First-principles data

| compound | functional | remark | segregation energy from the same defect in bulk WSi2 (negative if bound) [eV] |
|---|---|---|---|
| diffusion of the interstitial F along the (114)[1-10] symmetric tilt grain boundary in C11b WSi2 | RPBE | not checked against measurements; some host atoms leave their sites in the lowest form | -3.29 |